Computed values

Within LAK, AlGeO3 (#162) is found to have a calculated band gap of 4.45 eV.